{"formula": "MnBi2Se2Te2", "sg": "R3m", "xc": "PBE+D3(BJ)", "total magnetic moment per atom [μB per atom]": 0.71}
{"formula": "ScAlN2", "sg": "Pmn21", "xc": "LDA", "remark": "doubtful: it relaxed to a cell whose proportions differ from the given one's by over 8%", "formation enthalpy [eV per atom]": -1.89}